Simulation summary

| compound | space group | theory | strain at the best simple match to GaAs(001) that keeps its symmetry [%] |
|---|---|---|---|
| cubic Co$_{20}$Al$_3$B$_6$ | No. 225 | r²SCAN | 9.0 |
| tetragonal Li$_3$Ga$_2$BTe$_2$S$_4$ | No. 122 | r²SCAN | 1.9 |